r2SCAN+SOC predicts that Sn4CuPd (P4/mmm, No. 123) (+1.5% uniaxial deformation along [001]) has a volume per atom of 22.5 A^3/atom. AM05 predicts that PbCoMgLi (F-43m, No. 216) has a volume per atom of 15.8 A^3/atom. r2SCAN+D3(BJ) gives La2SnBr2 (R-3m) a volume per atom of 35.9 A^3/atom. DFT (r2SCAN) predicts that zincblende MgSe has a volume per atom of 26.2 A^3/atom. r2SCAN+rVV10 predicts that Sb2STe2 (P2/m) has a volume per atom of 30.2 A^3/atom. DFT (r2SCAN) predicts that FeKO6Cl (P312, No. 149) (5 GPa) has a volume per atom of 11.9 A^3/atom. DFT (r2SCAN) predicts that Al6PSb5 (Pmmm, No. 47) (1.5 GPa) has a volume per atom of 20.5 A^3/atom. hybrid DFT (HSE06) predicts that Ag2CdGeS3Te (Cm) has a volume per atom of 25.2 A^3/atom. PET-MAD-S 1.6 (machine-learned potential) predicts that InAg2ZnLa4 (R-3m, No. 166) has a volume per atom of 27.9 A^3/atom. SevenNet-l3i5 (machine-learned potential) predicts that Hg2MgS3 (Cm, No. 8) (Cm-type ordering) has a volume per atom of 25.8 A^3/atom. PET-OMAD-S (machine-learned potential) gives Al2Ir3Ta (P4/mmm, No. 123) (20 GPa) a volume per atom of 13.2 A^3/atom. hybrid DFT (HSE06) predicts that SnCo5As2 (Immm, No. 71) (remark: doubtful) has a volume per atom of 14.5 A^3/atom.